{"formula": "Mg2SeS", "sg": "No. 166", "xc": "r²SCAN", "volumetric mass density [g/cm³]": 3.48, "ΔE vs. competing phases [meV/atom]": 19, "cohesion energy [eV atom⁻¹]": 3.78}
{"formula": "double perovskite Ca2AlNbO6", "xc": "r²SCAN", "volumetric mass density [g/cm³]": 4.45, "ΔE vs. competing phases [meV/atom]": -25, "cohesion energy [eV atom⁻¹]": 6.40}
{"formula": "YCu3Te3", "sg": "No. 148", "xc": "r²SCAN", "volumetric mass density [g/cm³]": 6.58, "ΔE vs. competing phases [meV/atom]": 45, "cohesion energy [eV atom⁻¹]": 3.84, "experiment": "YCu3Te3 (trigonal, P-3): density 6.4 g/cm³ (pycnometric)"}
{"formula": "CaCd4In", "sg": "No. 191", "xc": "r²SCAN", "volumetric mass density [g/cm³]": 6.92, "ΔE vs. competing phases [meV/atom]": 67, "DOS at the Fermi level [per eV per atom]": 0.45}
{"formula": "fresnoite (Ba2TiSi2O8)", "xc": "r²SCAN+U", "volumetric mass density [g/cm³]": 4.41, "ΔE vs. competing phases [meV/atom]": -18, "experiment": "density 4.43 g/cm³ (fresnoite)"}
{"formula": "ZrMo2Al4", "sg": "I4/mmm", "xc": "r²SCAN", "volumetric mass density [g/cm³]": 5.65, "ΔE vs. competing phases [meV/atom]": 33, "DOS at the Fermi level [per eV per atom]": 0.46}
{"formula": "C49 HfSi2", "xc": "GGA-PBEsol", "volumetric mass density [g/cm³]": 8.19, "ΔE vs. competing phases [meV/atom]": -63, "DOS at the Fermi level [per eV per atom]": 0.21, "experiment": "density 8.03 g/cm³ (theoretical density)"}
{"formula": "Sb2OS2", "sg": "No. 129", "xc": "vdW-DF-cx", "volumetric mass density [g/cm³]": 5.43, "ΔE vs. competing phases [meV/atom]": 26, "experiment": "Sb2OS2 (kermesite, P-1): density 4.68 g/cm³"}
{"formula": "SrPtGe2", "sg": "No. 71", "xc": "r²SCAN", "volumetric mass density [g/cm³]": 8.44, "ΔE vs. competing phases [meV/atom]": 34, "cohesion energy [eV atom⁻¹]": 4.56, "DOS at the Fermi level [per eV per atom]": 0.34}
{"formula": "Y4AlSe3", "sg": "No. 221", "xc": "r²SCAN", "volumetric mass density [g/cm³]": 5.18, "ΔE vs. competing phases [meV/atom]": 18, "cohesion energy [eV atom⁻¹]": 5.10, "DOS at the Fermi level [per eV per atom]": 0.30}
{"formula": "ferroelectric BaAl2O4", "xc": "r²SCAN", "volumetric mass density [g/cm³]": 4.07, "ΔE vs. competing phases [meV/atom]": -23, "cohesion energy [eV atom⁻¹]": 6.27}
{"formula": "LuPtAl", "sg": "No. 62", "xc": "r²SCAN", "volumetric mass density [g/cm³]": 11.75, "ΔE vs. competing phases [meV/atom]": -84, "cohesion energy [eV atom⁻¹]": 5.79, "DOS at the Fermi level [per eV per atom]": 0.39}
{"formula": "zincblende MnS", "xc": "r²SCAN+rVV10", "volumetric mass density [g/cm³]": 3.45, "ΔE vs. competing phases [meV/atom]": -66, "cohesion energy [eV atom⁻¹]": 4.37, "experiment": "density 3.3 g/cm³ (β, cubic, 298 K); MnS (Fm-3m): cohesive energy 773.7 kJ/mol (enthalpy of atomisation at 298 K)"}
{"formula": "CaZn2P2", "sg": "P-3m1", "xc": "r²SCAN", "volumetric mass density [g/cm³]": 4.07, "ΔE vs. competing phases [meV/atom]": -104, "cohesion energy [eV atom⁻¹]": 3.21}
{"formula": "Cu(NH3)2(C2N3)2", "sg": "No. 14", "xc": "r²SCAN+rVV10", "volumetric mass density [g/cm³]": 1.86, "ΔE vs. competing phases [meV/atom]": 222, "cohesion energy [eV atom⁻¹]": 4.56}
{"formula": "Zr5In3", "sg": "No. 193", "xc": "r²SCAN", "volumetric mass density [g/cm³]": 7.21, "ΔE vs. competing phases [meV/atom]": 41, "cohesion energy [eV atom⁻¹]": 4.78, "DOS at the Fermi level [per eV per atom]": 1.04}
{"formula": "V5B6", "sg": "No. 65", "xc": "r²SCAN", "volumetric mass density [g/cm³]": 5.59, "ΔE vs. competing phases [meV/atom]": 4, "cohesion energy [eV atom⁻¹]": 6.39, "DOS at the Fermi level [per eV per atom]": 0.34}
{"formula": "CaAg2Zn3", "sg": "No. 191", "xc": "r²SCAN", "volumetric mass density [g/cm³]": 6.79, "ΔE vs. competing phases [meV/atom]": -1, "cohesion energy [eV atom⁻¹]": 2.28, "DOS at the Fermi level [per eV per atom]": 0.39}
{"formula": "orthorhombic InVO4", "xc": "r²SCAN", "volumetric mass density [g/cm³]": 4.69, "ΔE vs. competing phases [meV/atom]": -44, "cohesion energy [eV atom⁻¹]": 5.33, "experiment": "InVO4 (phase not stated): density 4.61 g/cm³ (crystalline phase)"}
{"formula": "CaGaN", "sg": "No. 129", "xc": "r²SCAN", "volumetric mass density [g/cm³]": 4.32, "ΔE vs. competing phases [meV/atom]": -14, "cohesion energy [eV atom⁻¹]": 4.10, "DOS at the Fermi level [per eV per atom]": 0.14, "experiment": "CaGaN (phase not stated): density 4.29 g/cm³ (tetragonal)"}
{"formula": "CeCu4Ga4Al4", "sg": "No. 139", "xc": "r²SCAN", "volumetric mass density [g/cm³]": 6.50, "ΔE vs. competing phases [meV/atom]": 45, "cohesion energy [eV atom⁻¹]": 3.79, "DOS at the Fermi level [per eV per atom]": 0.32}
{"formula": "SrNi2(AsO4)2", "sg": "No. 110", "xc": "r²SCAN+U", "volumetric mass density [g/cm³]": 5.27, "ΔE vs. competing phases [meV/atom]": -19}
{"formula": "Ho6ScSe8", "sg": "No. 225", "xc": "r²SCAN", "volumetric mass density [g/cm³]": 7.60, "ΔE vs. competing phases [meV/atom]": 6, "DOS at the Fermi level [per eV per atom]": 0.37}
{"formula": "BaGd2NiO5", "sg": "No. 71", "xc": "r²SCAN+U", "volumetric mass density [g/cm³]": 7.73, "ΔE vs. competing phases [meV/atom]": -1}
{"formula": "Mg2HgS3", "sg": "Cmc21", "xc": "r²SCAN+rVV10", "volumetric mass density [g/cm³]": 4.08, "ΔE vs. competing phases [meV/atom]": 53, "cohesion energy [eV atom⁻¹]": 3.43}
{"formula": "tialite (Al2TiO5)", "xc": "r²SCAN+U", "volumetric mass density [g/cm³]": 3.71, "ΔE vs. competing phases [meV/atom]": 23, "experiment": "density 3.7 g/cm³"}
{"formula": "RbInMo2O8", "sg": "No. 164", "xc": "r²SCAN", "volumetric mass density [g/cm³]": 3.83, "ΔE vs. competing phases [meV/atom]": 7, "cohesion energy [eV atom⁻¹]": 5.23}
{"formula": "geikielite (MgTiO3)", "xc": "optB86b-vdW", "volumetric mass density [g/cm³]": 3.87, "ΔE vs. competing phases [meV/atom]": -27, "experiment": "density 3.896 g/cm³ (geikielite, rhombohedral, X-ray)"}
{"formula": "InSbTe3", "sg": "R3m", "xc": "r²SCAN+rVV10", "volumetric mass density [g/cm³]": 6.40, "cohesion energy [eV atom⁻¹]": 2.85}
{"formula": "IrZn", "sg": "No. 187", "xc": "r²SCAN", "volumetric mass density [g/cm³]": 15.46, "ΔE vs. competing phases [meV/atom]": 20, "cohesion energy [eV atom⁻¹]": 4.52, "DOS at the Fermi level [per eV per atom]": 0.37}
{"formula": "Sc3TaN4", "sg": "P63/mmc", "xc": "r²SCAN", "volumetric mass density [g/cm³]": 7.02, "ΔE vs. competing phases [meV/atom]": 6, "cohesion energy [eV atom⁻¹]": 6.92, "DOS at the Fermi level [per eV per atom]": 0.06}
{"formula": "hexagonal WC", "xc": "r²SCAN", "volumetric mass density [g/cm³]": 15.57, "ΔE vs. competing phases [meV/atom]": -152, "DOS at the Fermi level [per eV per atom]": 0.136, "experiment": "density 15.63 g/cm³ (given as specific gravity)"}